Calculated properties

We ran PBEsol + transition-state theory with r2SCAN vibrations on the vacancy left by removing one Lu atom from the Lu-terminated (010) surface of CrB-type LuSi (unreconstructed, termination with the lowest surface energy) (remark: the same calculation in r2SCAN missed its lab check on pure metals' adatoms; uses lower magnetic states in which it wasn't relaxed; this ideal face wouldn't be stable in equilibrium) and found that its log10 of the defect's own diffusion coefficient in cm²/s at 300 °C (across [001]) is -28.4, its log10 of the surface mass-transport diffusivity δD in cm³/s at 100 °C (across [001], stoichiometric crystal) is -58.1, its log10 of the surface mass-transport diffusivity δD in cm³/s at 300 °C (across [001], stoichiometric crystal) is -41.1 and its log10 of the surface mass-transport diffusivity δD in cm³/s at 400 °C (across [001], stoichiometric crystal) is -36.4. When a single Pt-for-Si substitution in the terminating Co/Si plane of CoSi(100) is calculated with r2SCAN+rVV10 on rescaled rev-vdW-DF2 geometries (remark: the same calculation in rev-vdW-DF2 missed its lab check on pure metals; the slab may have a lower magnetic state), the segregation energy (from the like site 4.4 Å deep, negative if this site is favored) is -0.85 eV. When the gas-phase reaction Lu(OtBu)3 → Lu(OH)(OtBu)2 + Me2C=CH2 is calculated with PBE0-D3(BJ) (remark: not checked against measurements), the reaction enthalpy at 298 K is 71.4 kJ/mol and the reaction entropy at 298 K and 1 bar is 176 J/(mol K). We ran r2SCAN ΔSCF on HSE06 geometries on a Hf atom (bonded to 6 O at 1.95 to 2.39 Å and 1 H at 1.97 Å; bonded to the added H; 1.4 Å into the orthorhombic Hf0.5Zr0.5O2 from the interface) at interstitial H (charge -1; 1.1 Å into the orthorhombic Hf0.5Zr0.5O2 from the interface) in a stack of orthorhombic Hf0.5Zr0.5O2(100) on amorphous SiO2 (remark: atoms' shifts narrowly missed their lab check; one small model of the interface; the alloy is an ordered stand-in; the frozen core made Hf's shifts 21% too large in test molecules) and found that its core-level Hf 4f binding-energy shift (relative to the mean line inside the orthorhombic Hf0.5Zr0.5O2 without the defect) is -0.46 eV. We ran HSE06-D3(BJ)//r2SCAN+rVV10 on the reaction [C2H3O2]* + Hf(MeCp)2Me2 → Me* + [C2H3O2]Hf(MeCp)2Me (Hf(MeCp)2Me2 = dimethylbis(methylcyclopentadienyl)hafnium) at a full inhibitor layer of acetic acid (bound by AcOH + NH2* → C2H3O2* + NH3; 4.3 per nm²), less one molecule per cell, on non-crystalline Si₃N₄ with 4.3 surface NH₂ and 4.3 surface NH per square nanometer (in-plane cell area 1.16 nm²) (remark: not checked against measurements; its edge-sharing tetrahedra may be unusually reactive; one patch of a glass that a learned potential made; the slab has a lower form) and found that its reaction energy (from the separated reactants to the adsorbed products) is -1.64 eV and its reaction energy (from the separated reactants to the separated products) is -0.76 eV. We ran r2SCAN+rVV10 on a free-standing (01-11) film of 4 cation layers cut from hexagonal (P-3m1) La2O3 (3.9 x 3.9 x 6.1 Å reference cell for hkl, uncovered surfaces) (remark: not checked against measurements) and found that its surface energy (mean of both faces) is 0.9 J/m², its energy relative to the bulk hexagonal (P-3m1) phase is 395.6 meV per cation and its magnitude of the difference between its faces' vacuum levels is 0.00 eV. When ZrO₂:Y,Ga (P21/c monoclinic), Y on 6.25% and Ga on 6.25% of cation sites, compensating vacancies on 3.12% of O sites (zero stress, one Zr₂₈Y₂Ga₂O₆₂ special quasirandom structure (SQS)) is calculated with r2SCAN+rVV10 (remark: not checked against measurements), the shortest edge of the pseudocubic cell is 5.158 Å, the middle edge of the pseudocubic cell is 5.212 Å and the longest edge of the pseudocubic cell is 5.286 Å. We ran LC-ωPBE-D3(BJ)/SMD//B3LYP-D4 on the wet-chemical oxidation of the Ge-Si bond in native-oxide-capped SiGe (Ge(OSiH₃)(SiH₃)₂-SiH₃ cluster) by aqueous PAA (peracetic acid) (stepwise oxidation mechanism, 3 additional explicit waters, etchant concentration 1 mol/L) (remark: this method missed its lab check) and found that its Gibbs energy of the reactant complex relative to the separated reactants (25 °C) is 17.4 kJ/mol, its Gibbs energy of the first transition state relative to the separated reactants (Si-O forms and H transfer, 25 °C) is 85.1 kJ/mol, its Gibbs energy of the intermediate relative to the separated reactants (with the bond whole, 25 °C) is 76.8 kJ/mol, its Gibbs energy of the second transition state relative to the separated reactants (Ge-O forms, Ge-Si breaks, O-O breaks and H transfer, 25 °C) is 100.8 kJ/mol and its Gibbs energy of the product complex relative to the separated reactants (25 °C) is -424.8 kJ/mol. We ran ωB97M-V//ωB97X-D3(BJ) on the gas-phase dissociation TiF(NMe2)⁺ → TiF + NMe2⁺ (remark: not checked against measurements; unsure, as CCSD(T) disagrees; a ground state's spin is unsure; the ion is taken intact, though it has a lower isomer) and found that its dissociation energy at 0 K is 5.77 eV. We ran ωB97M-V//ωB97X-D3(BJ) on the gas-phase dissociative electron attachment e⁻ + Pd(allyl)2 → Pd(allyl)⁻ (rearranged) + allyl (remark: not checked against measurements) and found that its thermochemical threshold energy at 0 K is 2.07 eV. We ran r2SCAN+rVV10 on a 3-atom Cu cluster on bare NiAl(110) (lowest heaped or upright form) and found that its shortest Cu-Cu distance within the cluster is 2.31 Å, its shortest distance to a surface Ni atom is 2.36 Å, its net Bader charge on the cluster is -0.48 e, its net Hirshfeld spin moment on the cluster is 0.0 μB and its adhesion energy against the free cluster frozen in this shape (positive if bound) is 5.66 eV. When thermal ALD of Mo on Mo(110) from Mo(PhEt)2, then O2, then H2 (doses: 10 Pa for 2 s then 100 Pa for 10 s then 100 Pa for 10 s, with 5 s purges, PhEt: ethylbenzene) is calculated with a mean-field microkinetic model on optB88-vdW//rev-vdW-DF2 (worse than guessing on published processes) (remark: this model missed its lab check; the model has no sink for the precursor's carbon, so any that stays limits growth; saturation is unsure, as dense layers rebuild the surface; no growth of Mo, with solid MoO2 favoured; that may be false, as this functional puts deposition too far uphill; the lack of growth may be false, as a ligand can't leave in the model), the net Mo growth per cycle (200 °C) is 0.00 atoms/nm² and the net Mo growth per cycle (300 °C) is 0.00 atoms/nm². When one N2 molecule in amorphous phase of Al₂O₃ (at the bottleneck of one cell, in a ring of 5 Al and 5 O atoms, centered 0.79 Å from the nearest atom of the unperturbed glass, shortest contact N–Al 2.18 Å) is calculated with PBE0-D3(BJ) on r2SCAN+rVV10 geometries (remark: not checked against measurements; a learned potential made the glass; bonds of the glass change; for the intact gas, which may also react with the glass; a lower path may be missing), the barrier to permeation (highest point of the easiest path through the glass, relative to the free gas) is 5.23 eV and the barrier to diffusion (highest point of the easiest path through the glass, relative to the lowest site) is 4.31 eV. We ran HSE06 on r2SCAN+rVV10 geometries on Hf₀.₅Zr₀.₅O₂ in the tetragonal P42/nmc structure with Ga replacing 6.25% of the cations, charge-balanced by vacancies on 1.56% of the O sites (Hf₁₅Zr₁₅Ga₂O₆₃ SQS supercell, one configuration, matched to the polar phase's (001) plane at 0% biaxial strain, own lowest-energy orientation) (remark: not checked against measurements; the tetragonal cell is distorted, and is tetragonal only on average) and found that its calculated band gap (counting any defect levels) is 5.8 eV. We ran ωB97X-D3(BJ) on the reactant complex of the gas-phase oxidative addition Rh(C2H4)Cp + NH3 → RhH(C2H4)(NH2)Cp (singlet state) and found that its N-H distance (bond that the reaction breaks) is 1.02 Å, its N-H Mayer bond order (bond that the reaction breaks) is 0.97, its Rh-N distance (bond that the reaction forms) is 2.14 Å, its Rh-N Mayer bond order (bond that the reaction forms) is 0.39, its Rh-H distance (bond that the reaction forms) is 2.67 Å and its Rh-H Mayer bond order (bond that the reaction forms) is 0.00. When gaseous TaCl3 is calculated with PBE0-D3(BJ) (remark: a ground state's spin is unsure), the energy of the triplet relative to the singlet is -4.2 kJ/mol. We ran RPBE//rev-vdW-DF2 on the reaction Si2Cl6* → 2 SiCl3* on Si-terminated hexagonal MoSi2(10-11) (remark: a lower path, on which other bonds change too, may exist; only an estimate, as no saddle converged; the reactant is unbound in this method, so this means little) and found that its activation barrier from the adsorbed reactant is 1.79 eV. When the Si etch reaction in which HF₂⁻(aq) accompanied by NH₄⁺(aq) cleaves the Si-Si bond of the model cluster Si(OH)₃-SiH₃ (3 additional explicit water molecules, 1 M preassociated etchant, associative pathway) is calculated with r2SCAN-D4/SMD//B3LYP-D4 (remark: this method missed its lab check), the Gibbs energy of the third intermediate relative to the separated reactants (with the bond broken and a new group on the center, 25 °C) is 40.3 kJ/mol, the Gibbs energy of the fourth transition state relative to the separated reactants (2 H transfers, 25 °C) is 54.0 kJ/mol and the Gibbs energy of the product complex relative to the separated reactants (25 °C) is -109.9 kJ/mol. When an O atom (neighbours Ga at 1.94 Å (which has 5 O), In at 2.07 Å (5 O), In at 2.09 Å (5 O); 2.44 Å from the defect) at interstitial H (charge -1; as H on metal; nearest metals In at 1.8 Å, In at 2.3 Å, In at 2.4 Å, Zn at 2.7 Å and In at 3.4 Å) in amorphous indium gallium zinc oxide with an atomic ratio of In:Ga:Zn = 5:1:3 is calculated with HSE06 ΔSCF on r2SCAN geometries (remark: not checked against measurements; a learned potential made the glass; usually not the lowest form at this charge; includes a lasting rearrangement of the glass; without the cell's charged background, about 0.2 eV higher per unit of positive charge), the core-level O 1s binding-energy shift (relative to its element's mean in the defect-free film) is -0.80 eV. When a-In-Ga-Zn-O with an In:Ga:Zn atomic ratio of 4:2:3 is calculated with DFT (r2SCAN) (remark: a learned potential made the glass; not checked against measurements), the mean electron effective mass is 0.220 m_e. We ran r2SCAN on r2SCAN+rVV10 geometries on the reaction Si-O + HF → Si-F + H-O of one molecule with one Si-O bond in amorphous Zn2SiO4 (at one 1.64 Å bond picked for a low transition state, with the attacked Si bonded to 4 O, and the leaving O to 1 Si and 2 Zn at angles of 108° and 125° to the bond) (remark: the same calculation in r2SCAN+rVV10 missed its lab check on reaction energies; a learned potential made the glass; other bonds change too; the search is unsure in glasses with a metal; includes a lasting rearrangement of the glass) and found that its reaction energy (from the free gas and the empty glass, negative if favourable) is -0.38 eV. When a wurtzite AlN(0001) capacitor with short-circuited Al(111) electrodes (thickness = 8 cation planes, misfit strain applied to the fcc Al electrodes, abrupt interfaces and a single domain assumed) is calculated with r2SCAN+rVV10 (remark: not checked against measurements; an electrode reconstructed), the out-of-plane polarization in the film's middle as a share of the bulk's is 100 %. We ran ωB97M-V without VV10//ωB97X-D3(BJ) on gaseous OsBr2 (name: osmium dibromide) (remark: not checked against measurements) and found that its mean static electronic polarizability is 12.9 Å³. We ran HSE06 on r2SCAN geometries on an O atom (bonded to 3 In and 1 Zn; 3.31 Å from the defect) at interstitial H (charge -1; as H on metal; nearest metals Zn at 1.8 Å, Zn at 1.9 Å, In at 2.1 Å, Zn at 2.9 Å and Zn at 3.0 Å) in amorphous oxide of In and Zn in the atomic ratio 1:3 (remark: such values missed their lab check; a learned potential made the glass; usually not the lowest form at this charge; the sign means little, as η is near 1) and found that its quadrupole coupling C_Q of ¹⁷O is -1.57 MHz.